Q: What does LAK give for NaLi2F3 (P2/m) (remark: doubtful: it includes the strain energy of another functional's geometry)?
A: The formation enthalpy is -3.15 eV/atom.

Q: What does DFT-PBEsol give for ordered Sn0.3125Ge0.0625Si0.625 (P2)?
A: The V/N is 24.2 Å^3/atom.